Computed values

We ran DFT-r2SCAN on a bromine interstitial defect (Br_i) in RhAl [Pm-3m] (Br at its preferred site, with 2 Al and 4 Rh in its coordination shell) and found that its minimum Br-Al distance is 2.19 Å, its minimum Br-Rh distance is 2.28 Å and its distance from Br to the nearest ideal Al lattice site is 1.55 Å.